Computed values

TASK on r2SCAN+rVV10 geometries gives a Pca2_1 Hf0.5Zr0.5O2(111) ferroelectric capacitor with Pt(111) electrodes under short-circuit boundary conditions (6 cation planes thick, ordered alloy, fcc Pt strained to fit the film, abrupt single-domain model, polarization counted from cubic fluorite, with 1/2 H added for each outermost cation at its top interface, at the bottom electrode) (remark: the same calculation in r2SCAN+rVV10 missed its lab check; an electrode reconstructed; includes any change in the interface's bonding) a switching-induced shift of the electron injection barrier (P away from minus toward the electrode) of 0.09 eV.
TASK on r2SCAN+rVV10 geometries predicts that an MFM capacitor at V = 0 (film: Pca21 Hf0.5Zr0.5O2 (001), both electrodes: Mo (110)) (8 cation planes thick, ordered alloy, bcc Mo strained to fit the film, abrupt single-domain model, polarization counted from cubic fluorite, with Ta in place of the metal of the electrode's first plane at its top interface, at the top electrode) (remark: the same calculation in r2SCAN+rVV10 missed its lab check; includes any change in the interface's bonding) has a switching-induced shift of the electron injection barrier (P away from minus toward the electrode) of 0.10 eV.
RPBE on r2SCAN+rVV10 geometries gives a short-circuited capacitor of tetragonal P4mm PbTiO3(001) with Ru-terminated RuAl(001) electrodes (16 cation planes thick, ending in TiO2 below and PbO above, CsCl-type RuAl strained to fit the film, abrupt single-domain model, at the top electrode) (remark: the same calculation in r2SCAN+rVV10 missed its lab check; the electrode is strained by up to 8.0%; carriers spilled into the film in r2SCAN+rVV10, so barriers and fields reflect a pinned band edge, not the interface; includes any change in the interface's bonding) a switching-induced shift of the electron injection barrier (P away from minus toward the electrode) of -0.11 eV.
PBEsol with a finer k-mesh on r2SCAN+rVV10 geometries gives an MFM capacitor at V = 0 (film: Pca21 Hf0.5Zr0.5O2 (001), both electrodes: W (110)) (8 cation planes thick, ordered alloy, bcc W strained to fit the film, abrupt single-domain model, polarization counted from cubic fluorite, with Pt in place of the metal of the electrode's first plane at its top interface, at the bottom electrode) (remark: the same calculation in r2SCAN+rVV10 missed its lab check; an electrode reconstructed; includes any change in the interface's bonding) a switching-induced shift of the electron injection barrier (P away from minus toward the electrode) of -0.30 eV.
r2SCAN+rVV10 gives a shorted capacitor of polar (Pca21) ZrO2 (001) between N-ended HfN(111) electrodes (8 cation planes thick, rock-salt HfN strained to fit the film, abrupt single-domain model, polarization counted from cubic fluorite) (remark: this method missed its lab check; an electrode reconstructed; includes any change in the interface's bonding) a switching-induced shift of the electron injection barrier (P away from minus toward the electrode) of -0.06 eV and a λ_eff of the electrode/film interface of -0.005 Å.
r2SCAN+rVV10 gives a Pca2_1 Hf0.5Zr0.5O2(111) ferroelectric capacitor with Rh(111) electrodes under short-circuit boundary conditions (6 cation planes thick, ordered alloy, fcc Rh strained to fit the film, abrupt single-domain model, polarization counted from cubic fluorite, with 1/2 H added for each outermost cation at its top interface, at the top electrode) (remark: this method missed its lab check; includes any change in the interface's bonding) a switching-induced shift of the electron injection barrier (P away from minus toward the electrode) of 0.00 eV and a λ_eff of the electrode/film interface of 0.000 Å.
PBEsol with a finer k-mesh on r2SCAN+rVV10 geometries gives a parallel-plate capacitor of wurtzite-type Ga0.67Sc0.33N(0001) with both Ag(111) plates grounded (8 cation planes thick, ordered alloy with zigzag chains of the rarer cation, fcc Ag strained to fit the film, abrupt single-domain model) (remark: the same calculation in r2SCAN+rVV10 missed its lab check; includes any change in the interface's bonding) a switching-induced shift of the electron injection barrier (P away from minus toward the electrode) of 0.70 eV.
RPBE on r2SCAN+rVV10 geometries predicts that a shorted capacitor of polar (Pca21) Hf0.5Zr0.5O2 (111) between Ir(111) electrodes (6 cation planes thick, ordered alloy, fcc Ir strained to fit the film, abrupt single-domain model, polarization counted from cubic fluorite, with 1/2 O added and 1/2 H added for each outermost cation at its top interface, at the top electrode) (remark: the same calculation in r2SCAN+rVV10 missed its lab check; includes any change in the interface's bonding) has a switching-induced shift of the electron injection barrier (P away from minus toward the electrode) of -0.31 eV.
PBEsol on r2SCAN+rVV10 geometries gives the Au(111)/Al0.67Sc0.33N(0001)/Pt(111) capacitor, listed top to bottom, with wurtzite Al0.67Sc0.33N, short-circuited (8 cation planes thick, ordered alloy with zigzag chains of the rarer cation, fcc Pt and fcc Au strained to fit the film, abrupt single-domain model, at the top electrode) (remark: the same calculation in r2SCAN+rVV10 missed its lab check; includes any change in the interface's bonding) a switching-induced shift of the electron injection barrier (P away from minus toward the electrode) of 0.75 eV.
PBEsol on r2SCAN+rVV10 geometries predicts that a shorted metal-ferroelectric-metal structure of Pca2_1 Hf0.5Zr0.5O2(001) with Ta-terminated TaN(111) as top and bottom electrodes (8 cation planes thick, ordered alloy, rock-salt TaN strained to fit the film, abrupt single-domain model, polarization counted from cubic fluorite) (remark: the same calculation in r2SCAN+rVV10 missed its lab check; an electrode reconstructed; includes any change in the interface's bonding) has a switching-induced shift of the electron injection barrier (P away from minus toward the electrode) of -0.76 eV.
PBEsol on r2SCAN+rVV10 geometries gives a shorted capacitor of tetragonal (P4mm) PbZr0.5Ti0.5O3 (001) between Ni-ended NiAl(001) electrodes (17 cation planes thick, ending in (Zr,Ti)O2, ordered alloy, CsCl-type NiAl strained to fit the film, abrupt single-domain model) (remark: the same calculation in r2SCAN+rVV10 missed its lab check; carriers spilled into the film in r2SCAN+rVV10, so barriers and fields reflect a pinned band edge, not the interface; includes any change in the interface's bonding) a switching-induced shift of the electron injection barrier (P away from minus toward the electrode) of 1.23 eV.
TASK on r2SCAN+rVV10 geometries predicts that an MFM capacitor at V = 0 (film: Pca21 Hf0.5Zr0.5O2 (111), both electrodes: Ru (0001)) (6 cation planes thick, ordered alloy, hcp Ru strained to fit the film, abrupt single-domain model, polarization counted from cubic fluorite, with Pt in place of the metal of the electrode's first plane at its top interface, at the top electrode) (remark: the same calculation in r2SCAN+rVV10 missed its lab check; includes any change in the interface's bonding) has a switching-induced shift of the electron injection barrier (P away from minus toward the electrode) of 0.28 eV.
RPBE on r2SCAN+rVV10 geometries gives an MFM capacitor at V = 0 (film: Pca21 HfO2 (001), both electrodes: Al (111)) (8 cation planes thick, fcc Al strained to fit the film, abrupt single-domain model, polarization counted from cubic fluorite) (remark: the same calculation in r2SCAN+rVV10 missed its lab check; the electrode is strained by up to 7.3%; includes any change in the interface's bonding) a switching-induced shift of the electron injection barrier (P away from minus toward the electrode) of -0.19 eV.
LDA on r2SCAN+rVV10 geometries gives a shorted capacitor of wurtzite ZnO (0001) between Mo-ended MoN(0001) electrodes (8 cation planes thick, NiAs-type MoN strained to fit the film, single domain) (remark: the same calculation in r2SCAN+rVV10 missed its lab check; an interface reacted; a band edge is near the Fermi level in r2SCAN+rVV10, so carriers may spill into the film; includes any change in the interface's bonding) a switching-induced shift of the electron injection barrier (P away from minus toward the electrode) of 0.25 eV.
RPBE on r2SCAN+rVV10 geometries gives a parallel-plate capacitor of wurtzite-type Al0.67Sc0.33N(0001) with both Mo(110) plates grounded (8 cation planes thick, ordered alloy with zigzag chains of the rarer cation, bcc Mo strained to fit the film, abrupt single-domain model, with 1 N removed and 1 O added for each outermost cation at its top interface, at the bottom electrode) (remark: the same calculation in r2SCAN+rVV10 missed its lab check; includes any change in the interface's bonding) a switching-induced shift of the electron injection barrier (P away from minus toward the electrode) of -0.57 eV.
LDA on r2SCAN+rVV10 geometries gives a shorted metal-ferroelectric-metal structure of Pca2_1 ZrO2(001) with Ti-terminated TiN(111) as top and bottom electrodes (8 cation planes thick, rock-salt TiN strained to fit the film, abrupt single-domain model, polarization counted from cubic fluorite, with 1 O added for each outermost cation at its top interface, at the bottom electrode) (remark: the same calculation in r2SCAN+rVV10 missed its lab check; includes any change in the interface's bonding) a switching-induced shift of the electron injection barrier (P away from minus toward the electrode) of 0.30 eV.
LDA on r2SCAN+rVV10 geometries predicts that the TaC/Zn0.67Mg0.33O/TaC stack in short circuit ((0001)-oriented wurtzite film, C-terminated (111) electrodes) (8 cation planes thick, ordered alloy with zigzag chains of the rarer cation, rock-salt TaC strained to fit the film, abrupt single-domain model) (remark: the same calculation in r2SCAN+rVV10 missed its lab check; a band edge is near the Fermi level in r2SCAN+rVV10, so carriers may spill into the film; includes any change in the interface's bonding) has a switching-induced shift of the electron injection barrier (P away from minus toward the electrode) of -1.68 eV.